DFT results

crystal  space group  system  functional  remark  result
Co  P63/mmc  under a constant hydrostatic tension of 2 GPa, in tension along [0001], other stresses relaxed, stress and strain counted from the hydrostatic state  RPBE  past the first instability in PBEsol  true tensile stress σ at ε = 27.5% 30.3 GPa; true tensile stress σ at ε = 30% 30.0 GPa; true tensile stress σ at ε = 32.5% 29.6 GPa
WC (tungsten carbide)  P-6m2  structure type WC, uniaxial strain ⊥ (11-20), laterally clamped  DFT (PBEsol)  -  true tensile stress σ at ε = 1.2% 8.42 GPa; true tensile stress σ at ε = 3% 19.8 GPa; true tensile stress σ at ε = 6% 35.7 GPa; true tensile stress σ at ε = 9% 48.5 GPa; true tensile stress σ at ε = 12% 58.5 GPa; true tensile stress σ at ε = 15% 66.1 GPa
PtAl<sub>2</sub> (platinum dialuminide)  Fm-3m  fluorite structure, [111] tension at a constant hydrostatic pressure of 4 GPa, other stress components relaxed, stress and strain relative to the hydrostatic state  r2SCAN meta-GGA  -  true tensile stress σ at ε = 1% 1.38 GPa; true tensile stress σ at ε = 2.5% 3.19 GPa; true tensile stress σ at ε = 5% 6.33 GPa; true tensile stress σ at ε = 7.5% 9.14 GPa; true tensile stress σ at ε = 10% 11.3 GPa; true tensile stress σ at ε = 12.5% 12.8 GPa
Hf (hafnium)  P6<sub>3</sub>/mmc  [2-1-10] tensile deformation with full transverse and shear relaxation  DFT (PBEsol)  -  true tensile stress σ at ε = 1% 1.46 GPa; true tensile stress σ at ε = 2.5% 3.33 GPa; true tensile stress σ at ε = 3.8% 4.57 GPa; true tensile stress σ at ε = 4.4% 4.99 GPa; true tensile stress σ at ε = 5% 5.30 GPa; true tensile stress σ at ε = 6% 5.34 GPa
HfC (hafnium carbide)  Fm-3m  [110] tensile deformation with full transverse and shear relaxation  RPBE  -  true tensile stress σ at ε = 1% 4.07 GPa; true tensile stress σ at ε = 2.5% 9.86 GPa; true tensile stress σ at ε = 5% 18.6 GPa; true tensile stress σ at ε = 7.5% 26.3 GPa; true tensile stress σ at ε = 10% 32.8 GPa; true tensile stress σ at ε = 12.5% 38.3 GPa
Ti<sub>2</sub>N (dititanium nitride)  P4<sub>2</sub>/mnm  anti-rutile-type structure, in tension along [100], other stresses relaxed  RPBE  -  true tensile stress σ at ε = 1% 1.62 GPa; true tensile stress σ at ε = 2.5% 4.13 GPa; true tensile stress σ at ε = 5% 8.34 GPa; true tensile stress σ at ε = 7.5% 12.4 GPa; true tensile stress σ at ε = 10% 16.0 GPa; true tensile stress σ at ε = 12.5% 19.0 GPa
CdTe  F-43m  in tension along [210], other stresses relaxed  RPBE  -  true tensile stress σ at ε = 15% 3.93 GPa; true tensile stress σ at ε = 17.5% 4.32 GPa; true tensile stress σ at ε = 20% 4.60 GPa; true tensile stress σ at ε = 22.5% 4.78 GPa; true tensile stress σ at ε = 25% 4.88 GPa; true tensile stress σ at ε = 27.5% 4.91 GPa
InP (indium phosphide)  F-43m  ordered alloy with Bi substituting for 1 of 8 P atoms, neutral In<sub>8</sub>P<sub>7</sub>Bi supercell, space group F-43m, uniaxial tension along [111], all other stress components relaxed  DFT (PBEsol)  -  true tensile stress σ at ε = 15% 10.4 GPa; true tensile stress σ at ε = 16% 10.5 GPa; true tensile stress σ at ε = 17.5% 10.3 GPa; true tensile stress σ at ε = 20% 6.44 GPa
W (tungsten)  Im-3m  ordered alloy with V substituting for 1 of 16 W atoms, charge-neutral W<sub>15</sub>V cell with Pm-3m symmetry, uniaxial tensile loading along [100], all other stress components relaxed to zero  RPBE  -  true tensile stress σ at ε = 1% 3.92 GPa; true tensile stress σ at ε = 2.5% 9.28 GPa; true tensile stress σ at ε = 5% 16.6 GPa; true tensile stress σ at ε = 7.5% 22.2 GPa; true tensile stress σ at ε = 10% 25.8 GPa; true tensile stress σ at ε = 12.5% 27.4 GPa
Cu (copper)  Fm-3m  ordered alloy with Al substituting for 1 of 16 Cu atoms, Cu<sub>15</sub>Al (neutral, Im-3m), loaded in tension along [110] with the transverse and shear stresses relaxed  RPBE  -  true tensile stress σ at ε = 1% 1.19 GPa; true tensile stress σ at ε = 2.5% 2.50 GPa; true tensile stress σ at ε = 5% 3.90 GPa; true tensile stress σ at ε = 6.2% 4.23 GPa; true tensile stress σ at ε = 7.5% 4.27 GPa; true tensile stress σ at ε = 8.1% 4.22 GPa
CuAl<sub>2</sub> (copper dialuminide)  I4/mcm  C16, tension ∥ [100], all other σ<sub>ij</sub> = 0  r2SCAN meta-GGA  -  true tensile stress σ at ε = 9.4% 11.4 GPa; true tensile stress σ at ε = 10% 11.7 GPa; true tensile stress σ at ε = 11.2% 11.9 GPa; true tensile stress σ at ε = 11.9% 11.8 GPa; true tensile stress σ at ε = 12.5% 11.1 GPa
Si (silicon)  Fd-3m  ordered alloy with N substituting for 1 of 16 Si atoms, neutral Si<sub>15</sub>N supercell, space group R3m, uniaxial tension along [111], all other stress components relaxed  DFT (PBEsol)  the cell distorts with no load, and only one orientation of that was followed  true tensile stress σ at ε = 15% 15.8 GPa; true tensile stress σ at ε = 17.5% 16.5 GPa; true tensile stress σ at ε = 18.7% 16.5 GPa; true tensile stress σ at ε = 20% 16.5 GPa; true tensile stress σ at ε = 22.5% 15.3 GPa
Mo  Im-3m  ordered alloy with Li on 1 of 16 Mo sites, neutral Mo15Li cell of symmetry Pm-3m, in tension along [100], other stresses relaxed  DFT (PBEsol)  -  true tensile stress σ at ε = 15% 25.5 GPa
CoAl (cobalt aluminide)  Pm-3m  one-dimensional strain normal to (100), laterally clamped  DFT (PBEsol)  past the first instability in r2SCAN  true tensile stress σ at ε = 30% 33.6 GPa; true tensile stress σ at ε = 33% 34.9 GPa; true tensile stress σ at ε = 36% 36.1 GPa; true tensile stress σ at ε = 39% 37.1 GPa; true tensile stress σ at ε = 42% 38.0 GPa; true tensile stress σ at ε = 45% 38.7 GPa
MoSi<sub>2</sub> (molybdenum disilicide)  P6<sub>2</sub>22  C40, tension ∥ [0001], all other σ<sub>ij</sub> = 0  r2SCAN meta-GGA  treated as a metal, though r2SCAN gives it a small gap; past the first instability in r2SCAN  true tensile stress σ at ε = 30% 36.1 GPa; true tensile stress σ at ε = 32.5% 35.2 GPa
AlSb (aluminum antimonide)  F-43m  [100] tensile deformation with full transverse and shear relaxation  r2SCAN meta-GGA  -  true tensile stress σ at ε = 15% 10.4 GPa; true tensile stress σ at ε = 17.5% 12.0 GPa; true tensile stress σ at ε = 20% 13.6 GPa; true tensile stress σ at ε = 22.5% 14.9 GPa; true tensile stress σ at ε = 25% 15.9 GPa; true tensile stress σ at ε = 27.5% 16.5 GPa
Ge (germanium)  Fd-3m  ordered alloy with Se substituting for 1 of 16 Ge atoms, neutral Ge<sub>15</sub>Se supercell, space group F-43m, uniaxial tension along [111], all other stress components relaxed  DFT (PBEsol)  -  true tensile stress σ at ε = 1% 0.72 GPa; true tensile stress σ at ε = 2.5% 1.96 GPa; true tensile stress σ at ε = 5% 4.06 GPa; true tensile stress σ at ε = 7.5% 6.01 GPa; true tensile stress σ at ε = 10% 7.52 GPa; true tensile stress σ at ε = 12.5% 8.85 GPa
SiC (silicon carbide)  F-43m  one-dimensional strain normal to (100), laterally clamped  r2SCAN meta-GGA  -  true tensile stress σ at ε = 18% 64.0 GPa; true tensile stress σ at ε = 21% 72.1 GPa; true tensile stress σ at ε = 24% 79.3 GPa; true tensile stress σ at ε = 27% 85.5 GPa; true tensile stress σ at ε = 30% 90.8 GPa
BP (boron phosphide)  F-43m  [100] tensile deformation with full transverse and shear relaxation  DFT (PBEsol)  -  true tensile stress σ at ε = 1% 3.17 GPa; true tensile stress σ at ε = 2.5% 7.92 GPa; true tensile stress σ at ε = 5% 15.8 GPa; true tensile stress σ at ε = 7.5% 23.5 GPa; true tensile stress σ at ε = 10% 30.9 GPa; true tensile stress σ at ε = 12.5% 37.9 GPa
AlAs (aluminum arsenide)  F-43m  one-dimensional strain normal to (110), laterally clamped  DFT (PBEsol)  -  true tensile stress σ at ε = 1.2% 1.55 GPa; true tensile stress σ at ε = 3% 3.73 GPa; true tensile stress σ at ε = 6% 6.91 GPa; true tensile stress σ at ε = 9% 9.58 GPa; true tensile stress σ at ε = 12% 11.7 GPa; true tensile stress σ at ε = 15% 13.4 GPa
ZnO  P63mc  wurtzite structure, in tension along [2-1-13], other stresses relaxed  DFT (PBEsol)  -  true tensile stress σ at ε = 1% 1.11 GPa; true tensile stress σ at ε = 2.5% 2.87 GPa; true tensile stress σ at ε = 5% 5.87 GPa; true tensile stress σ at ε = 7.5% 8.88 GPa; true tensile stress σ at ε = 10% 11.9 GPa; true tensile stress σ at ε = 12.5% 14.8 GPa
SiO2  P42/mnm  rutile-type structure, in tension along [001], other stresses relaxed  RPBE  past the first instability in r2SCAN  true tensile stress σ at ε = 17.5% 51.8 GPa; true tensile stress σ at ε = 20% 53.7 GPa; true tensile stress σ at ε = 22.5% 54.6 GPa; true tensile stress σ at ε = 25% 54.8 GPa; true tensile stress σ at ε = 27.5% 54.0 GPa; true tensile stress σ at ε = 30% 52.8 GPa
LiF  Fm-3m  in tension along [110], other stresses relaxed  r2SCAN meta-GGA  past the first instability in r2SCAN  true tensile stress σ at ε = 15% 12.8 GPa; true tensile stress σ at ε = 17.5% 13.7 GPa; true tensile stress σ at ε = 20% 14.2 GPa; true tensile stress σ at ε = 22.5% 14.6 GPa; true tensile stress σ at ε = 25% 14.8 GPa; true tensile stress σ at ε = 27.5% 14.8 GPa
RuSi (ruthenium monosilicide)  Pm-3m  [111] tensile test at a constant confining pressure of 4 GPa, other stresses relaxed, stress and strain measured from the hydrostatically compressed state  RPBE  past the first instability in r2SCAN  true tensile stress σ at ε = 10% 15.5 GPa; true tensile stress σ at ε = 12.5% 17.4 GPa; true tensile stress σ at ε = 15% 18.7 GPa; true tensile stress σ at ε = 17.5% 19.5 GPa; true tensile stress σ at ε = 20% 19.9 GPa; true tensile stress σ at ε = 22.5% 20.2 GPa